Relaxed structures from a DFT study of interstitial H near the interface of orthorhombic HfO2(100) on amorphous SiO2

They can include metastable forms and reference structures, such as a clean host or a free molecule. Learned potentials proposed many of the starting structures, and made any amorphous part.

A periodic cell (HHf50O174Si37, charge +1), relaxed in r2SCAN:
262
Lattice="11.2608 0 0 0.0512 11.2991 0 0 0 25.829" pbc="T T T"
O 9.639 7.991 0.001
O 11.157 10.243 0.027
O 6.705 1.092 0.132
O 2.865 6.027 0.165
O 4.929 7.658 0.211
O 9.269 1.916 0.296
O 0.329 6.77 0.325
O 7.232 8.851 0.268
O 4.848 4.144 0.425
O 2.447 10.927 0.379
Hf 2.415 1.849 0.925
Hf 9.078 4.123 0.937
Hf 1.084 4.959 0.923
Hf 3.544 9.297 1.062
Hf 11.252 8.591 1.171
Hf 6.808 10.702 1.236
Hf 5.884 2.797 1.345
Hf 4.619 5.887 1.269
Hf 10.43 0.623 1.422
Hf 8.199 7.391 1.395
O 8.759 10.707 1.745
O 4.231 1.594 1.776
O 10.871 3.69 1.83
O 6.557 6.186 1.867
O 1.852 8.428 1.887
O 0.958 1.098 2.444
O 7.684 3.327 2.413
O 2.03 3.404 2.422
O 5.333 10.062 2.394
O 9.902 7.911 2.548
O 8.871 5.595 2.566
O 4.158 7.894 2.639
O 6.476 1.022 2.715
O 3.246 5.578 2.667
O 11.006 10.199 2.665
O 0.737 6.11 2.946
O 5.307 3.974 3.043
O 7.491 8.62 3.005
O 3.028 10.674 3.025
O 9.777 1.62 3.114
Hf 4.603 0.517 3.586
Hf 0.28 2.842 3.588
Hf 7.048 5.096 3.623
Hf 2.418 7.304 3.59
Hf 9.248 9.668 3.695
Hf 5.638 8.572 3.945
Hf 7.929 1.815 3.999
Hf 3.428 4.054 3.992
Hf 10.278 6.293 3.998
Hf 1.27 10.842 3.963
O 3.482 1.956 4.453
O 10.308 4.223 4.5
O 5.811 6.499 4.474
O 1.25 8.748 4.5
O 8.066 11.054 4.522
O 0.52 1.291 5.014
O 7.284 3.561 5.048
O 9.537 8.085 5.046
O 5.052 10.326 5.019
O 2.747 5.811 5.113
O 1.677 3.546 5.206
O 8.435 5.816 5.187
O 3.933 8.062 5.242
O 10.677 10.345 5.242
O 6.156 1.302 5.301
O 4.656 4.245 5.713
O 0.172 6.503 5.731
O 6.914 8.792 5.693
O 2.457 11.039 5.726
O 9.135 2.019 5.751
Hf 9.109 4.072 6.236
Hf 4.567 6.319 6.209
Hf 0.079 8.603 6.242
Hf 2.297 1.802 6.253
Hf 6.837 10.863 6.255
Hf 10.338 0.633 6.589
Hf 5.842 2.873 6.635
Hf 1.382 5.117 6.644
Hf 8.085 7.406 6.573
Hf 3.644 9.65 6.596
O 10.921 3.942 7.148
O 6.397 6.18 7.13
O 1.933 8.51 7.121
O 4.116 1.736 7.172
O 8.646 10.792 7.157
O 0.845 1.136 7.584
O 9.861 7.935 7.626
O 7.641 3.418 7.692
O 3.187 5.648 7.696
O 5.404 10.223 7.657
O 8.798 5.648 7.78
O 11.013 10.17 7.792
O 6.507 1.165 7.943
O 2.004 3.383 7.915
O 4.308 7.926 7.87
O 0.781 6.238 8.342
O 7.493 8.528 8.337
O 9.754 1.726 8.423
O 5.258 3.925 8.427
O 3.081 10.773 8.379
Hf 7.05 5.099 8.833
H 5.047 6.522 8.825
Hf 9.2 9.704 8.848
Hf 4.723 0.687 8.93
Hf 0.195 2.879 8.923
Hf 2.483 7.422 8.857
Hf 1.223 10.8 9.129
Hf 10.187 6.414 9.16
Hf 7.92 1.886 9.332
Hf 3.422 4.03 9.343
Hf 5.682 8.806 9.286
O 5.627 6.509 9.606
O 1.2 8.735 9.637
O 10.269 4.335 9.8
O 8.215 11.199 9.934
O 3.518 1.968 9.985
O 0.635 1.231 10.095
O 2.714 5.835 10.249
O 9.568 8.146 10.212
O 8.355 5.961 10.329
O 10.665 10.351 10.329
O 5.118 10.492 10.259
O 7.289 3.687 10.374
O 3.92 8.174 10.504
O 6.164 1.466 10.606
O 1.593 3.543 10.605
O 6.956 8.937 10.936
O 11.248 6.542 11.007
O 9.12 2.192 11.14
O 4.626 4.314 11.058
O 2.229 10.812 11.104
Hf 0.138 8.647 11.425
Hf 2.164 1.555 11.504
Hf 9.012 4.256 11.459
Hf 4.362 6.392 11.495
Hf 9.973 0.41 11.665
Hf 6.718 10.949 11.667
Hf 1.207 5.254 11.847
Hf 8.211 7.551 11.8
Hf 5.879 3.042 12.09
O 6.324 6.406 12.059
O 1.85 8.191 12.244
Hf 3.338 9.509 12.302
O 10.806 3.972 12.492
O 0.288 1.47 12.605
O 8.455 11.04 12.567
O 3.47 0.949 12.925
O 2.983 5.771 12.85
O 8.738 5.794 12.918
O 9.871 8.16 12.854
O 10.987 10.277 12.907
O 6.083 1.26 13.109
O 5.194 10.335 13.07
O 1.891 3.259 13.24
O 7.453 3.787 13.177
O 4.58 7.723 13.179
Si 0.275 2.862 13.405
Si 6.083 7.225 13.523
O 7.284 8.254 13.506
O 4.518 3.39 13.566
Si 4.793 0.493 13.767
O 0.772 5.825 13.774
Si 10.319 9.252 13.998
Si 7.801 5.136 14.099
O 2.71 9.833 14.161
Si 2.245 6.083 14.344
Si 3.147 3.473 14.379
O 6.451 5.978 14.533
O 0.326 8.676 14.799
O 10.983 2.684 14.859
O 9.19 9.608 15.096
O 2.856 4.839 15.182
O 2.544 7.404 15.191
Si 1.89 8.891 15.173
O 4.758 0.655 15.389
O 2.829 2.293 15.444
O 8.689 4.984 15.428
O 0.385 0.288 15.948
Si 11.021 1.753 16.184
Si 4.077 1.803 16.351
O 9.486 7.353 16.392
O 5.001 3.15 16.494
O 9.47 1.544 16.581
Si 9.189 8.942 16.595
Si 9.388 5.768 16.68
O 1.815 9.505 16.684
O 10.781 5.009 17.012
Si 0.584 10.457 17.129
O 7.453 3.089 17.231
O 0.547 2.621 17.297
O 7.762 9.148 17.384
O 10.434 9.658 17.37
Si 5.999 3.593 17.693
Si 8.635 2.176 17.81
O 3.664 1.372 17.86
Si 11.036 3.808 18.089
O 6.058 5.168 18.094
O 8.595 5.57 18.055
O 0.927 11.283 18.477
O 7.97 0.976 18.649
O 9.671 3.105 18.654
Si 7.053 8.912 18.856
O 5.54 2.764 19
Si 7.302 5.808 18.957
O 5.44 9.066 19.147
Si 4.247 1.853 19.318
O 0.655 4.322 19.313
O 7.281 7.377 19.255
O 1.254 6.902 19.662
Si 8.402 0.099 19.931
O 7.783 9.935 19.872
Si 0.321 10.943 19.938
O 10.036 11.296 19.975
O 4.736 0.559 20.125
O 0.507 9.362 20.085
Si 1.147 5.434 20.342
O 3.279 2.664 20.354
O 7.452 5.058 20.374
O 3.06 8.742 20.374
Si 1.531 8.233 20.551
Si 4.669 8.79 20.57
O 2.618 5.106 20.895
O 0.976 0.478 21.108
O 7.964 0.89 21.244
O 5.07 4.369 21.155
O 5.166 7.432 21.308
Si 3.561 3.914 21.387
O 0.17 5.513 21.638
Si 4.691 0.184 21.704
Si 6.57 4.623 21.652
O 5.057 9.911 21.682
O 1.089 7.922 22.085
O 7.207 3.27 22.237
O 3.258 0.449 22.339
Si 7.23 1.676 22.406
Si 1.687 0.68 22.525
O 5.742 1.067 22.557
O 6.483 5.773 22.797
Si 0.448 6.608 22.803
Si 5.449 7.022 22.852
O 3.387 3.684 22.992
O 1.396 2.155 23.13
O 4.071 6.694 23.624
O 1.233 10.898 23.637
O 10.348 6.771 23.654
O 6.165 8.217 23.713
O 8.101 1.423 23.756
O 1.596 6.188 23.851
Si 2.528 2.861 24.093
Si 2.806 6.952 24.631
O 3.328 1.75 24.935
O 2.63 8.481 25.139
Si 7.906 1.935 25.245
Si 10.138 6.441 25.238
Si 5.866 8.686 25.21
Si 1.145 11.08 25.22
O 1.885 3.586 25.46
O 10.632 4.786 25.487
O 7.411 3.434 25.611
O 5.194 10.111 25.6
O 0.591 1.249 25.75
O 8.595 5.897 25.795

A periodic cell (HHf50O174Si37, charge +1), relaxed in r2SCAN:
262
Lattice="11.2608 0 0 0.0512 11.2991 0 0 0 25.829" pbc="T T T"
O 9.614 7.997 0.017
O 11.136 10.246 0.026
O 6.682 1.106 0.113
O 2.845 6.028 0.163
O 4.902 7.658 0.206
O 9.247 1.911 0.3
O 0.302 6.77 0.337
O 7.203 8.843 0.299
O 4.834 4.142 0.411
O 2.425 10.926 0.37
Hf 2.399 1.852 0.923
Hf 9.059 4.124 0.942
Hf 1.063 4.952 0.912
Hf 3.513 9.294 1.032
Hf 11.227 8.596 1.179
Hf 6.784 10.72 1.217
Hf 5.866 2.799 1.338
Hf 4.599 5.88 1.261
Hf 10.413 0.623 1.422
Hf 8.182 7.392 1.422
O 4.218 1.591 1.769
O 10.852 3.689 1.83
O 8.73 10.694 1.755
O 6.531 6.2 1.868
O 1.829 8.429 1.879
O 0.943 1.098 2.442
O 7.664 3.324 2.408
O 2.014 3.409 2.412
O 5.308 10.053 2.359
O 8.843 5.595 2.58
O 4.121 7.891 2.618
O 9.887 7.914 2.574
O 6.463 1.013 2.705
O 3.232 5.579 2.664
O 10.989 10.204 2.663
O 5.291 3.978 3.034
O 0.717 6.102 2.951
O 3.016 10.672 3.026
O 9.759 1.613 3.116
O 7.473 8.594 3.085
Hf 4.583 0.516 3.582
Hf 0.271 2.845 3.593
Hf 7.015 5.103 3.635
Hf 2.385 7.294 3.592
Hf 9.236 9.679 3.706
Hf 5.568 8.554 3.882
Hf 7.912 1.824 3.985
Hf 3.413 4.064 3.997
Hf 10.262 6.276 4.008
Hf 1.255 10.851 3.962
O 3.468 1.961 4.44
O 10.297 4.209 4.505
O 5.783 6.5 4.462
O 1.236 8.75 4.495
O 8.025 11.037 4.54
O 0.502 1.297 5.016
O 7.277 3.569 5.041
O 5.095 10.323 5.001
O 2.727 5.822 5.113
O 9.481 8.098 5.085
O 1.669 3.547 5.201
O 8.449 5.787 5.206
O 3.935 8.07 5.233
O 10.669 10.346 5.238
O 6.129 1.358 5.274
O 4.64 4.255 5.712
O 0.149 6.515 5.73
O 2.454 11.05 5.707
O 9.094 1.992 5.755
O 6.831 8.722 5.799
Hf 2.297 1.809 6.258
Hf 9.082 4.036 6.272
Hf 4.552 6.321 6.256
Hf 0.084 8.613 6.252
Hf 6.825 11.008 6.283
H 6.207 8.671 6.542
Hf 10.331 0.628 6.602
Hf 1.361 5.119 6.649
Hf 8.209 7.298 6.636
Hf 3.625 9.66 6.594
Hf 5.829 2.913 6.652
O 10.907 3.936 7.148
O 6.412 6.189 7.095
O 1.923 8.52 7.12
O 4.122 1.724 7.164
O 8.633 10.771 7.151
O 0.848 1.122 7.581
O 5.434 10.182 7.604
O 7.614 3.43 7.704
O 3.158 5.64 7.68
O 9.918 7.908 7.66
O 8.78 5.647 7.823
O 4.297 7.944 7.817
O 10.996 10.173 7.795
O 6.512 1.161 7.912
O 1.997 3.375 7.901
O 7.511 8.473 8.319
O 9.747 1.733 8.41
O 5.239 3.933 8.422
O 0.786 6.218 8.35
O 3.089 10.762 8.366
Hf 4.729 0.648 8.939
Hf 0.198 2.869 8.929
Hf 6.924 5.195 8.904
Hf 2.522 7.401 8.862
Hf 9.187 9.696 8.865
Hf 1.228 10.779 9.133
Hf 10.205 6.39 9.204
Hf 7.915 1.921 9.336
Hf 3.411 4.029 9.341
Hf 5.692 8.658 9.307
O 1.211 8.718 9.634
O 5.671 6.561 9.674
O 10.283 4.318 9.813
O 8.215 11.203 9.909
O 3.515 1.941 9.958
O 0.629 1.215 10.091
O 2.721 5.82 10.244
O 9.569 8.138 10.225
O 5.145 10.433 10.219
O 10.668 10.342 10.329
O 7.277 3.699 10.389
O 8.387 5.947 10.376
O 3.881 8.168 10.501
O 6.154 1.452 10.571
O 1.605 3.526 10.596
O 6.979 8.909 10.946
O 4.631 4.284 11.039
O 11.268 6.535 11.022
O 9.112 2.186 11.131
O 2.247 10.803 11.096
Hf 4.443 6.379 11.432
Hf 0.142 8.64 11.426
Hf 2.175 1.544 11.494
Hf 9.013 4.255 11.482
Hf 6.72 10.927 11.634
Hf 9.98 0.406 11.663
Hf 8.223 7.529 11.836
Hf 1.242 5.248 11.85
Hf 5.896 3.04 12.09
O 6.365 6.331 12.136
O 1.838 8.196 12.27
Hf 3.35 9.477 12.296
O 10.823 3.969 12.492
O 8.457 11.022 12.541
O 0.302 1.469 12.6
O 3.023 5.777 12.822
O 3.487 0.972 12.914
O 9.889 8.15 12.868
O 10.988 10.278 12.91
O 8.77 5.779 12.963
O 5.196 10.337 13.046
O 6.101 1.25 13.083
O 4.612 7.72 13.141
O 1.911 3.264 13.231
O 7.467 3.778 13.196
Si 0.295 2.862 13.402
O 7.287 8.235 13.53
O 4.546 3.393 13.565
Si 6.092 7.196 13.555
Si 4.806 0.494 13.748
O 0.813 5.825 13.768
Si 10.336 9.248 14.005
Si 7.811 5.124 14.129
O 2.733 9.84 14.158
Si 2.294 6.093 14.316
Si 3.17 3.479 14.369
O 6.47 5.972 14.595
O 0.347 8.682 14.808
O 11.014 2.679 14.86
O 9.204 9.595 15.104
O 2.896 4.851 15.166
O 2.58 7.412 15.174
Si 1.915 8.894 15.168
O 4.775 0.662 15.37
O 2.845 2.302 15.436
O 8.701 4.956 15.457
O 0.397 0.278 15.949
Si 11.037 1.744 16.181
Si 4.092 1.803 16.339
O 9.498 7.336 16.403
O 5.014 3.148 16.496
O 9.481 1.539 16.568
Si 9.203 8.926 16.601
Si 9.401 5.753 16.698
O 1.839 9.501 16.684
O 10.796 4.995 17.03
Si 0.599 10.443 17.126
O 7.462 3.076 17.234
O 0.558 2.604 17.305
O 7.778 9.136 17.395
O 10.451 9.642 17.373
Si 6.011 3.584 17.697
O 3.675 1.366 17.848
Si 8.644 2.158 17.801
Si 11.042 3.786 18.099
O 6.074 5.157 18.105
O 8.615 5.559 18.079
O 0.937 11.27 18.478
O 7.98 0.951 18.631
O 9.677 3.079 18.657
Si 7.059 8.9 18.861
O 5.549 2.751 19.003
Si 7.315 5.798 18.97
O 5.444 9.049 19.147
Si 4.249 1.845 19.31
O 0.65 4.294 19.335
O 7.29 7.367 19.267
O 1.233 6.883 19.668
Si 8.405 0.089 19.926
O 7.778 9.928 19.882
Si 0.323 10.932 19.934
O 10.038 11.28 19.977
O 4.725 0.548 20.124
O 0.511 9.353 20.092
O 3.28 2.662 20.344
O 7.457 5.052 20.391
Si 1.129 5.418 20.355
O 3.058 8.707 20.367
Si 1.525 8.214 20.551
Si 4.666 8.771 20.566
O 2.598 5.098 20.914
O 0.977 0.474 21.102
O 5.06 4.379 21.143
O 7.966 0.898 21.229
O 5.171 7.419 21.311
Si 3.556 3.908 21.382
O 0.145 5.505 21.647
Si 4.682 0.17 21.701
Si 6.558 4.617 21.656
O 5.037 9.895 21.68
O 1.084 7.909 22.089
O 7.179 3.257 22.243
O 3.253 0.446 22.344
Si 7.223 1.664 22.399
Si 1.681 0.678 22.52
O 5.745 1.036 22.556
O 6.468 5.756 22.811
Si 0.428 6.603 22.808
Si 5.442 7.01 22.856
O 3.395 3.67 22.988
O 1.391 2.154 23.125
O 4.055 6.694 23.62
O 1.215 10.9 23.633
O 10.331 6.782 23.665
O 6.167 8.198 23.723
O 8.098 1.419 23.75
O 1.575 6.175 23.856
Si 2.523 2.858 24.087
Si 2.787 6.946 24.623
O 3.316 1.748 24.938
O 2.606 8.477 25.125
Si 7.893 1.943 25.233
Si 10.116 6.447 25.247
Si 5.853 8.678 25.212
Si 1.121 11.085 25.215
O 1.871 3.585 25.451
O 10.608 4.787 25.484
O 7.403 3.442 25.602
O 5.182 10.11 25.575
O 0.572 1.253 25.75
O 8.577 5.905 25.816

A periodic cell (HHf50O174Si37, charge -1), relaxed in r2SCAN:
262
Lattice="11.2608 0 0 0.0512 11.2991 0 0 0 25.829" pbc="T T T"
O 9.633 7.962 0.003
O 11.146 10.212 0.021
O 6.697 1.06 0.152
O 2.869 6.002 0.154
O 4.933 7.617 0.202
O 9.261 1.899 0.296
O 0.339 6.76 0.317
O 7.23 8.836 0.253
O 4.843 4.124 0.418
O 2.433 10.906 0.383
Hf 2.393 1.827 0.954
Hf 9.058 4.105 0.962
Hf 1.086 4.957 0.979
Hf 3.537 9.288 1.089
Hf 11.236 8.571 1.187
Hf 4.607 5.858 1.296
Hf 6.797 10.667 1.263
Hf 10.408 0.608 1.443
Hf 5.858 2.775 1.365
Hf 8.181 7.367 1.398
O 8.747 10.698 1.741
O 4.211 1.571 1.782
O 10.856 3.665 1.833
O 6.551 6.164 1.859
O 1.838 8.413 1.879
O 0.941 1.075 2.444
O 7.658 3.293 2.423
O 2.002 3.371 2.432
O 5.293 10.021 2.375
O 9.874 7.891 2.548
O 3.172 5.542 2.637
O 8.853 5.574 2.563
O 4.133 7.846 2.617
O 6.442 0.984 2.739
O 10.988 10.178 2.663
O 0.696 6.104 2.939
O 5.275 3.983 3.019
O 7.466 8.624 2.97
O 3.009 10.646 3.015
O 9.751 1.593 3.121
Hf 4.59 0.471 3.625
Hf 0.248 2.835 3.61
Hf 7.028 5.077 3.644
Hf 2.401 7.286 3.605
Hf 9.238 9.643 3.719
Hf 5.623 8.524 3.942
Hf 3.413 4.041 4.008
Hf 10.24 6.293 4.025
Hf 1.25 10.829 3.97
Hf 7.89 1.756 4.054
O 5.739 6.45 4.426
O 3.496 1.947 4.451
O 10.299 4.231 4.498
O 1.228 8.737 4.497
O 8.039 10.992 4.54
O 0.522 1.289 5.004
O 7.252 3.533 5.047
O 5.049 10.268 4.99
O 2.717 5.788 5.097
O 9.528 8.082 5.057
O 1.667 3.53 5.198
O 8.404 5.818 5.18
O 3.887 8.028 5.207
O 10.682 10.352 5.241
O 6.185 1.231 5.381
O 9.148 2.019 5.725
O 4.62 4.209 5.716
O 0.147 6.503 5.731
O 6.879 8.686 5.657
O 2.454 11.055 5.697
Hf 4.52 6.296 6.239
Hf 2.302 1.809 6.266
Hf 9.078 4.054 6.253
Hf 11.298 8.599 6.255
Hf 6.867 10.708 6.367
Hf 10.365 0.675 6.589
Hf 3.595 9.625 6.564
Hf 5.838 2.848 6.665
Hf 1.336 5.105 6.65
Hf 8.017 7.336 6.694
O 6.373 6.077 7.014
O 10.935 3.872 7.112
O 1.89 8.483 7.11
O 8.725 10.934 7.13
O 4.099 1.737 7.185
O 0.863 1.139 7.595
O 5.253 10.267 7.585
O 7.603 3.411 7.701
O 8.905 5.522 7.728
O 3.123 5.648 7.668
O 9.794 7.965 7.658
O 4.278 7.933 7.807
O 11.021 10.178 7.786
O 2 3.386 7.917
O 6.492 1.13 8.005
O 7.381 9.106 8.112
O 0.733 6.234 8.339
O 9.75 1.762 8.441
O 5.228 3.939 8.417
O 3.027 10.76 8.367
H 7.633 7.071 8.61
Hf 2.493 7.407 8.845
Hf 9.201 9.792 8.83
Hf 4.691 0.635 8.92
Hf 0.187 2.894 8.933
Hf 6.969 5.271 8.864
Hf 1.211 10.806 9.14
Hf 10.129 6.423 9.159
Hf 5.689 8.677 9.245
Hf 7.888 1.956 9.329
Hf 3.432 4.032 9.323
O 1.198 8.732 9.637
O 5.6 6.56 9.66
O 10.289 4.331 9.833
O 3.501 1.956 9.967
O 8.269 11.26 9.988
O 0.625 1.242 10.099
O 2.701 5.826 10.229
O 9.516 8.187 10.197
O 5.148 10.421 10.206
O 10.674 10.367 10.34
O 7.263 3.731 10.393
O 8.419 5.934 10.415
O 3.841 8.188 10.501
O 6.146 1.46 10.616
O 1.592 3.543 10.62
O 6.97 8.896 10.895
O 11.237 6.57 10.996
O 4.608 4.288 11.06
O 2.258 10.829 11.105
O 9.082 2.212 11.176
Hf 4.431 6.39 11.403
Hf 0.115 8.653 11.4
Hf 2.16 1.577 11.489
Hf 9.01 4.26 11.492
Hf 6.71 10.934 11.626
Hf 9.921 0.419 11.656
Hf 1.212 5.274 11.813
Hf 8.214 7.543 11.809
Hf 5.893 3.053 12.074
O 6.357 6.344 12.125
O 1.796 8.227 12.288
Hf 3.332 9.477 12.26
O 10.813 3.996 12.51
O 0.272 1.485 12.6
O 8.426 11.013 12.58
O 2.992 5.8 12.798
O 3.471 1.033 12.933
O 9.87 8.166 12.863
O 10.963 10.306 12.911
O 8.76 5.805 12.981
O 5.159 10.365 13.028
O 6.097 1.268 13.108
O 4.595 7.731 13.129
O 1.897 3.276 13.241
O 7.449 3.798 13.216
Si 0.284 2.875 13.395
Si 6.08 7.219 13.529
O 7.263 8.27 13.502
O 4.55 3.424 13.586
Si 4.787 0.521 13.737
O 0.785 5.853 13.752
Si 10.316 9.27 13.988
Si 7.791 5.15 14.124
O 2.725 9.863 14.149
Si 2.268 6.116 14.286
Si 3.162 3.507 14.357
O 6.461 6.014 14.595
O 0.32 8.72 14.82
O 11.008 2.698 14.863
Si 1.901 8.917 15.143
O 9.186 9.601 15.105
O 2.875 4.881 15.15
O 2.551 7.429 15.16
O 4.754 0.675 15.373
O 2.838 2.347 15.453
O 8.67 4.974 15.47
O 0.396 0.294 15.951
Si 11.041 1.762 16.175
Si 4.087 1.826 16.331
O 9.5 7.346 16.421
O 5.028 3.158 16.507
O 9.488 1.554 16.585
Si 9.204 8.938 16.595
Si 9.391 5.761 16.696
O 1.834 9.513 16.675
O 10.787 5.002 17.028
Si 0.598 10.453 17.12
O 0.562 2.615 17.306
O 7.474 3.09 17.266
O 7.779 9.143 17.401
O 10.445 9.661 17.375
Si 6.014 3.592 17.709
O 3.67 1.392 17.847
Si 8.659 2.171 17.821
Si 11.053 3.799 18.096
O 6.075 5.166 18.118
O 8.62 5.568 18.09
O 0.934 11.278 18.478
O 7.995 0.964 18.653
O 9.695 3.091 18.676
Si 7.064 8.904 18.865
O 5.549 2.761 19.015
Si 7.321 5.804 18.979
O 5.448 9.049 19.147
Si 4.245 1.855 19.31
O 0.677 4.31 19.32
O 7.3 7.374 19.279
O 1.266 6.889 19.667
Si 8.412 0.092 19.942
O 7.778 9.935 19.888
Si 0.333 10.934 19.938
O 10.044 11.271 19.991
O 4.715 0.547 20.11
O 0.525 9.353 20.078
O 3.285 2.663 20.359
O 7.459 5.051 20.395
Si 1.16 5.423 20.352
O 3.069 8.722 20.384
Si 1.536 8.219 20.558
Si 4.678 8.777 20.574
O 2.631 5.099 20.907
O 0.98 0.468 21.114
O 7.977 0.894 21.25
O 5.076 4.352 21.18
O 5.182 7.422 21.309
Si 3.564 3.901 21.41
O 0.174 5.502 21.638
Si 4.681 0.18 21.692
Si 6.576 4.615 21.674
O 5.063 9.909 21.672
O 1.071 7.914 22.083
O 3.252 0.436 22.335
O 7.221 3.263 22.251
Si 7.231 1.668 22.418
Si 1.683 0.673 22.54
O 5.735 1.072 22.529
O 6.492 5.77 22.808
Si 0.447 6.593 22.814
Si 5.45 7.014 22.861
O 3.378 3.666 23.008
O 1.39 2.151 23.13
O 4.068 6.672 23.607
O 1.226 10.889 23.643
O 10.346 6.741 23.66
O 6.154 8.217 23.71
O 8.077 1.395 23.772
O 1.609 6.176 23.835
Si 2.512 2.85 24.122
Si 2.813 6.937 24.638
O 3.306 1.724 24.939
O 2.643 8.467 25.126
Si 5.853 8.666 25.219
Si 1.131 11.061 25.234
Si 7.889 1.911 25.268
Si 10.138 6.414 25.254
O 1.874 3.573 25.483
O 10.632 4.772 25.514
O 7.394 3.41 25.614
O 5.178 10.088 25.6
O 0.574 1.229 25.751
O 8.586 5.87 25.788
